| crystal | case | theory | remark | result |
|---|---|---|---|---|
| Fddd Sc2S3(001) on I-42d CuBSe2(101) | - | r2SCAN+rVV10 with HSE06 band edges | - | valence band offset (film relative to the substrate) -0.98 eV; conduction band offset (film relative to the substrate) -1.39 eV |
| Pm-3m Ti3InN(111) on Pm-3m NdB6(111) | - | r2SCAN+rVV10 | - | W_sep 3.71 J m⁻²; smallest cross-interface atomic separation 2.36 angstrom; junction contact potential 0.47 eV |
| Si(111)/TiSi(001) heterointerface with Se atoms occupying Si sites | 0.49×10¹⁴ atoms/cm² | DFT (r2SCAN) | an idealized interface; this method failed its lab check | change in electron barrier height upon doping -0.04 eV |
| Si0.5Ge0.5/Si(001) heterojunction with Al on an interfacial Ge or Si site | 1.69×10¹⁴ atoms/cm² | hybrid DFT (HSE06) | the alloy is an ordered stand-in | energy difference ΔE for Si-site substitution in bulk-like Si, measured from the main interface site 0.35 eV; energy at the Ge site in the second atomic layer of Si0.5Ge0.5 relative to the main interface site 0.06 eV; energy at the Si site in the second atomic layer of Si0.5Ge0.5 relative to the main interface site 0.00 eV; energy change on moving the impurity from the main interface site to the Si site in the bulk of Si0.5Ge0.5 -0.07 eV |
| I-42d AgGaSe2(110) on P-4m2 AlInP2(100) [zincblende (110)], fit 2 | - | r2SCAN+rVV10 | this method missed its lab check | valence band offset (film relative to the substrate) 0.16 eV; conduction band offset (film relative to the substrate) -0.82 eV |
| a-LaO1.29N0.14/4H-SiC interface | - | DFT (r2SCAN) | a learned potential made the glass | gate insulator density ρ_ins 6.147 g/cm³; ion-clamped dielectric constant of the insulator 4.568 |
| Fm-3m Mg2Sn(111) on R-3m B6O(0001) | - | r2SCAN+rVV10 | - | W_sep 1.80 J m⁻²; smallest cross-interface atomic separation 2.22 angstrom; interface dipole potential step ΔV -2.07 eV |
| TiSi contact to c-BN(001) | - | r2SCAN with HSE06 band edges | this method failed its lab check | Ec − EF at the interface 3.12 eV; EF − Ev at the interface 2.66 eV |
| Sn(100)/CaF2(111) (fluorite structure) interface | - | r2SCAN+rVV10 with HSE06 band edges | - | Ec − EF at the interface 3.87 eV |
| Nb3Rh contact to O-terminated diamond(111) | - | DFT (r2SCAN) | - | interfacial energy -4.17 J m⁻² |
| Al in place of Ge at the interface of NiGe(001) on Ge(001) | 1.03×10¹⁴ per cm² | hybrid DFT (HSE06) | the Fermi level reaches a band edge; this method puts another site lower; an idealized interface; the same calculation in r2SCAN failed its lab check | electron Schottky barrier height 0.72 eV; Schottky barrier height to p-type material, φBp 0.02 eV |
| ZrSeS/GeSe van der Waals heterostructure | - | r2SCAN+rVV10 | unreliable, as it has next to no gap | interfacial binding energy (Eb) 17.40 meV Å⁻²; vdW gap width 3.206 angstrom; potential step due to the interface dipole 0.235 eV |
| F-43m AlP(110)/I-42d CuGaSe2(110) interface | - | r2SCAN+rVV10 with dielectric-dependent hybrid r2SCAN band edges | - | valence band offset (film relative to the substrate) -0.91 eV |
| CrTi/a-SiO2 | - | r2SCAN with HSE06 band edges | a learned potential made the glass; doubtful | EF − Ev at the interface 5.527 eV |
| P6/mmm SrAg5(10-10) on P-3m1 SrZn2P2(0001) | - | r2SCAN+rVV10 with HSE06 band edges | this method failed a lab check: a barrier's change between two metals on one substrate | Ec − EF at the interface 0.51 eV; EF − Ev at the interface 0.93 eV |
| monolayer HfS2 contacted by Td-WTe2 | - | r2SCAN+rVV10 with HSE06 band edges | this method failed a lab check: a barrier's change between two contacts, against spectra | Ec − EF at the interface 0.257 eV; EF − Ev at the interface 1.796 eV |
| F-43m ZnSe(110)/Fm-3m LaP(100) interface | - | r2SCAN+rVV10 with HSE06 band edges | - | valence band offset (film relative to the substrate) -0.90 eV; conduction band offset (film relative to the substrate) 1.36 eV |
| P42/mnm MgF2(110) on graphene | - | r2SCAN+rVV10 | this method missed its lab check | static dielectric constant ε⊥ of the film perpendicular to its plane 5.39 |
| Pm-3m TmAu(110) on Imma Zn2SnO4(010) [spinel (110)] | - | r2SCAN+rVV10 | - | smallest cross-interface atomic separation 2.03 angstrom; interface dipole potential step ΔV -0.46 eV |
| Lu3Si5 contact to CdTe(110) | - | DFT (r2SCAN) | - | interfacial energy 0.17 J m⁻² |
| crystalline IrTc on amorphous Al2O3 with 4.5 O/nm² between them | - | r2SCAN with HSE06 band edges | a learned potential made the glass; doubtful | EF − Ev at the interface 3.199 eV |
| a-Sc0.7Mg0.3O0.82N0.35/monolayer WS2 interface | - | dielectric-dependent PBE0 | a learned potential made the glass; this method failed its lab check | calculated band-gap energy of the gate insulator 4.189 eV |
| Ni5Ga3 on GaN(10-10) | - | DFT (r2SCAN) | - | interfacial energy 1.46 J m⁻² |
| Pb(111) on CaMoO4(112) (scheelite structure) | - | r2SCAN+rVV10 with HSE06 band edges | - | Ec − EF at the interface 0.61 eV |